r2SCAN meta-GGA predicts that As1 Nb1 Ni1 in No. 62 has a heat of formation of -0.6 eV/atom.

r2SCAN meta-GGA predicts that Cd2 Se3 Zn1 in No. 44 has a K$_0$ of 55 GPa.